[r²SCAN] Re2MoO9 (I4/mmm), I4/mmm order with 56% unlike pairs: density of states within about 0.4 eV of the Fermi level = 0.189 states/eV per atom
[PBE+U] orthorhombic VNbO4 (Cmmm), FM ordering: density of states within about 0.4 eV of the Fermi level = 0.375 states/eV per atom, spin polarisation near the Fermi level = 75.87 %, largest spin moment on one atom = 1.648 μB
[rVV10] trigonal Ge2As2Te5 (P-3m1), ordered, space group P-3m1, 0% unlike pairs: density of states within about 0.4 eV of the Fermi level = 0.413 states/eV per atom, energy relative to the P-3m1 order with 29% unlike pairs = 27.36 meV/atom
[revPBE] trigonal Ta2Nb5VN8 (P3m1): density of states within about 0.4 eV of the Fermi level = 0.408 states/eV per atom
[GGA-PBE] monoclinic Si2CGe (Cm), +3% uniaxial deformation along [100]: density of states within about 0.4 eV of the Fermi level = 0.199 states/eV per atom, energy relative to the unstrained cell = 7.151 meV/atom, uniaxial stress, positive in tension = 5.161 GPa
[r²SCAN] monoclinic Ti3Nb2Cr3N8 (Pm): density of states within about 0.4 eV of the Fermi level = 0.322 states/eV per atom, spin polarisation near the Fermi level = -16.11 %, largest spin moment on one atom = 2.170 μB
[GGA-PBE] hexagonal close-packed elemental lithium: density of states within about 0.4 eV of the Fermi level = 0.469 states/eV per atom
[r²SCAN] NbV3S8 (C2/m): density of states within about 0.4 eV of the Fermi level = 0.399 states/eV per atom, spin polarisation near the Fermi level = 84.81 %, largest spin moment on one atom = 1.468 μB
[GGA-PBEsol] VNbC2 (Imma): density of states within about 0.4 eV of the Fermi level = 0.467 states/eV per atom, energy relative to the R-3m order = 19.91 meV/atom
[GGA-PBE] monoclinic Sn3Sb2Te6 (C2/m): density of states within about 0.4 eV of the Fermi level = 0.342 states/eV per atom
[GGA-PBEsol] Al3N2P (P3m1): density of states within about 0.4 eV of the Fermi level = 0.080 states/eV per atom
[vdW-DF-C09] orthorhombic La2Ag3Au3Al4 (Amm2): density of states within about 0.4 eV of the Fermi level = 0.425 states/eV per atom
[GGA-PBEsol] orthorhombic Nb2WVO8 (Cmm2): density of states within about 0.4 eV of the Fermi level = 0.390 states/eV per atom, spin polarisation near the Fermi level = 14.42 %, largest spin moment on one atom = 1.225 μB
[GGA-PBE] V2NbMoO8 (Pm): density of states within about 0.4 eV of the Fermi level = 0.505 states/eV per atom, spin polarisation near the Fermi level = 53.48 %, largest spin moment on one atom = 1.576 μB
[TPSS] AuO2 (Fd-3m) (remark: doubtful): density of states within about 0.4 eV of the Fermi level = 0.861 states/eV per atom
[AM05] HfWN2 (P-3m1): density of states within about 0.4 eV of the Fermi level = 0.264 states/eV per atom, energy relative to the C2/m order = 36.25 meV/atom
[GGA-PBEsol] monoclinic HfZr2N3 (C2/m), Immm ordering: density of states within about 0.4 eV of the Fermi level = 0.311 states/eV per atom
[optB86b-vdW] rhombohedral Ti3TaCo12 (R-3m): density of states within about 0.4 eV of the Fermi level = 1.185 states/eV per atom
[DFT-LDA] Re2SSe3 (P3m1): density of states within about 0.4 eV of the Fermi level = 0.693 states/eV per atom
[DFT-LDA] orthorhombic MnFePtNi9 (Amm2): density of states within about 0.4 eV of the Fermi level = 1.222 states/eV per atom, spin polarisation near the Fermi level = -27.87 %, largest spin moment on one atom = 2.935 μB
[SCAN] monoclinic HfW3Mo2N6 (C2/m), under an applied pressure of 6 GPa: density of states within about 0.4 eV of the Fermi level = 0.348 states/eV per atom
[GGA-PBE] tetragonal Mo9PtNiCu (P4mm), (001) biaxial strain, ε = +2.4%: density of states within about 0.4 eV of the Fermi level = 0.802 states/eV per atom
[r²SCAN] monoclinic ordered Hf0.5Zr1.5Cu (P2/m), +1.5% shear deformation between [001] and [010]: density of states within about 0.4 eV of the Fermi level = 0.613 states/eV per atom
[r²SCAN+rVV10] cubic Co3NiSi8 (Pm-3m) (remark: doubtful): density of states within about 0.4 eV of the Fermi level = 0.274 states/eV per atom
[revPBE] tetragonal Zr10CrSb5 (I422), -1% uniaxial deformation along [110]: density of states within about 0.4 eV of the Fermi level = 0.875 states/eV per atom, energy relative to the unstrained cell = 1.316 meV/atom, uniaxial stress, positive in tension = -1.876 GPa
[GGA-PBE] tetragonal MnLi3 (P4/mmm): density of states within about 0.4 eV of the Fermi level = 0.763 states/eV per atom, largest spin moment on one atom = 3.863 μB
[SCAN] trigonal GeBi2Ga2Te7 (P-3m1): density of states within about 0.4 eV of the Fermi level = 0.326 states/eV per atom
[GGA-PBEsol] monoclinic ZrTaTi2Ge2Si6 (C2): density of states within about 0.4 eV of the Fermi level = 0.275 states/eV per atom
[rev-vdW-DF2] trigonal TiPtSe4 (P-3m1): density of states within about 0.4 eV of the Fermi level = 0.326 states/eV per atom
[GGA-PBE] tetragonal Mg2Mn2N (P4/mmm): density of states within about 0.4 eV of the Fermi level = 0.651 states/eV per atom, largest spin moment on one atom = 3.723 μB
[DFT-LDA] TaW2MoS8 (Pmm2), +6.75% shear strain between [100] and [001]: density of states within about 0.4 eV of the Fermi level = 0.220 states/eV per atom
[DFT-LDA] trigonal GaAl2B3N6 (P3m1), under an applied pressure of 2 GPa: density of states within about 0.4 eV of the Fermi level = 0.042 states/eV per atom